r2SCAN with spin–orbit coupling run on ZrSb2 (Pnnm), r2SCAN structure, axes c < a < b finished: mean Fermi velocity = 3.99 ×10⁵ m/s
LAK run on beta-LuAlB4, r2SCAN structure, axes c < a < b finished: mean Fermi velocity = 8.81 ×10⁵ m/s
PBEsol run on LaPdP (P63/mmc), r2SCAN structure finished: mean Fermi velocity = 4.22 ×10⁵ m/s
r2SCAN run on tetrapalladium sulfide (P-421c), r2SCAN structure finished: mean Fermi velocity = 3.05 ×10⁵ m/s